Task: estimate the r²SCAN+rVV10 result for the (10-10) surface plane of trigonal Y3AsS2 (P-3m1, no. 164) (10.2 Å film).
Answer: surface formation energy 1.41 J/m²

Task: estimate the HSE06 result for the (110) surface plane of cubic MgRuCoSi (F-43m, no. 216) (6.2 Å film) (remark: doubtful: it includes the strain energy of another functional's geometry).
Answer: surface formation energy 2.00 J/m²